Computed values

[PBEsol ΔSCF on r²SCAN+rVV10 geometries] pristine α-Al2O3(0001), Cl atom (in Cl3Si; bonded to Si; one of 2 alike) of reacted SiCl4 (split into Cl3Si (on Al and O) and Cl (on Al)), coverage 0.73 per nm² (remark: not checked against measurements; other products may be lower): core-level Cl 2p3/2 binding-energy shift (relative to Cl bonded to Si in gaseous SiCl4) = -1.58 eV
[r²SCAN ΔSCF on r²SCAN+rVV10 geometries] clean NiSi(010) (Pnma setting, b the shortest axis), Cl atom (bonded to W, and to Si of the surface; one of 2 alike) of intact adsorbed WOCl4, coverage 0.89 per nm² (remark: not checked against measurements; the thin slab distorts; the surface is metastable, as it has a lower form; at best metastable, as a reacted form is lower): core-level Cl 2p3/2 binding-energy shift (relative to Cl bonded to W in gaseous WOCl4, after adding the adsorbate-free surface's work function) = -2.14 eV, initial-state part of the Cl 2p3/2 shift (relative to Cl bonded to W in gaseous WOCl4, after adding the adsorbate-free surface's work function) = 0.05 eV, final-state (screening) part of the Cl 2p3/2 shift (relative to Cl bonded to W in gaseous WOCl4, after adding the adsorbate-free surface's work function) = -2.19 eV
[RPBE ΔSCF on r²SCAN+rVV10 geometries] clean Ru(0001) surface, Cl atom (bonded to 3 Ru of the surface) of reacted SiMeCl3 (split into CH3Cl2Si (on Ru) and Cl (on Ru)), coverage 0.99 per nm² (remark: not checked against measurements; other products may be lower): core-level Cl 2p3/2 binding-energy shift (relative to Cl bonded to Si in gaseous SiMeCl3, after adding the adsorbate-free surface's work function) = -2.38 eV
[PBEsol ΔSCF on r²SCAN+rVV10 geometries] C-type (bixbyite) In2O3(111) without adsorbates, Cl atom (in ClMoO2; bonded to Mo) of reacted MoO2Cl2 (split into ClMoO2 (on In and O) and Cl (on In)), coverage 0.56 per nm² (remark: not checked against measurements; other products may be lower): core-level Cl 2p3/2 binding-energy shift (relative to Cl bonded to Mo in gaseous MoO2Cl2) = -1.41 eV